In experiments on Rb2Te (phase not stated), the band gap is 3.3 eV. antifluorite Rb<sub>2</sub>Te (space group Fm-3m) was studied in HSE03, where its calculated electronic band gap equals 2.55 eV. Within optB88-vdW, TaTi<sub>3</sub>Si<sub>2</sub>Ge<sub>2</sub> (space group Pmmm) (+1.5% [010] uniaxial strain) is found to have a calculated electronic band gap of 0.00 eV. Within DFT-PBE, Na3AsP2H18 (space group P-3m1) (-1.5% biaxial strain in the (10-10) plane) is found to have a calculated electronic band gap of 0.00 eV. Within LDA (VWN), the Li-Au compound Li<sub>3</sub>Au (space group Fm-3m) is found to have a calculated electronic band gap of 0.00 eV.